[r2SCAN meta-GGA] Sr2SnSb2 [No. 127]: ΔEf = -0.82 eV atom⁻¹
[r2SCAN meta-GGA] WNi8 [I4/mmm]: ΔEf = -0.01 eV atom⁻¹
[MACE-MPA-0 (machine-learned potential)] Hf2ZrSnO8 [P-42m]: ΔEf = -3.13 eV atom⁻¹
[WC] Ti3Fe5RuSi3 [No. 44] (remark: doubtful: it includes the strain energy of another functional's geometry): ΔEf = -0.76 eV atom⁻¹